DFT results

[r²SCAN] MgZnO2 (Pmc21) with 6.25% of the O sites occupied by Cl (2.6×10²¹ cm⁻³), ordered alloy, periodic array of neutral dopants, site beside 2 Mg and 2 Zn, at the undoped r2SCAN lattice, site symmetry m, no spin-orbit coupling (remark: the same calculation in HSE06 missed its lab check; another form is close in energy, and other methods may prefer it): calculated doped-minus-undoped band gap difference using the host-like band edges = 0.150 eV
[RPBE//r2SCAN+rVV10] FeCl2(s) (C2/m), etch reaction FeCl2(s) + 2 CH3CN(g) → FeCl2(CH3CN)2(g) (remark: only r2SCAN+rVV10 has a lab check's verdict): net reaction energy per atom removed = -0.57 eV
[rev-vdW-DF2] adsorbed CH3CH2CH2CH2 on Si–Ti-terminated C54-TiSi2(131) (lattice constants ordered a < b < c) (remark: this method missed its lab check): formation energy relative to CH4(g) and H2(g) = 1.63 eV
[r2SCAN + T-matrix and Boltzmann transport] monoclinic HfO2 (P21/c), P on O's site, threefold O site, charge -1, P relaxed off the site, no free-carrier scattering, 1e20 defects/cm³, averaged over directions (remark: this method missed its lab check on dopants that give free carriers; the host's anharmonic force constants fit less well than usual): lattice thermal conductivity at 300 K with defect scattering from the mass difference only = 12.9 W/m·K
[r²SCAN] CuBe (#221), tensile axis ∥ [111], all other σ_ij = 0 (remark: not checked against measurements; in r2SCAN an instability sets in before the peak): critical engineering strain ε_c at peak tensile stress = 25 %
[r²SCAN] Mn_Al at the RuAl(110)//Ti(0001) CSL interface, lowest-energy site, 1 solute atom per 1.26 nm², 10:18 coincidence of surface unit cells, 5.3° in-plane rotation, Ti strained by -2.2% and -4.2% (remark: an idealized interface, with no sites tried inside the Ti; a lower structure may exist; a lower, rearranged form isn't counted): minimum Mn-Ru distance from the solute = 2.57 Å, minimum Mn-Al distance from the solute = 2.85 Å, Bader charge on the Mn solute atom = 0.70 e, μ_Hirshfeld(Mn solute) = 3.15 Bohr magnetons, V_Voronoi of the Mn solute = 13.5 Å3
[HSE06 ΔSCF on r2SCAN+rVV10 geometries] hydroxylated hexagonal (wurtzite) ZnO(10-10) with terminal OH at 3.0, bridging OH at 3.0 and H2O at 3.0 per nm², Si atom (in C4H12NSi; bonded to 2 H and N, and to O of the surface) of the adsorbed product of the step O-H* + SiH2(NEt2)2 → O-SiH2(NEt2)* + HNEt2, θ = 0.75 nm⁻² (remark: its lab check passed, but had no case like this; the product may have lower forms): binding energy E_b of the silicon 2p3/2 level with respect to the vacuum level of the surface without adsorbates (calibrated to one measured line) = 105.53 eV
[DD-RSH-CAM] HfZrO4 (P21), Sc on Hf's site, an ordered alloy (remark: less sure for a partly filled d or f shell; this method missed its lab check): (+1/-1) transition level above the valence band = 1.75 eV, (+1/-1) transition level below the conduction band = 4.97 eV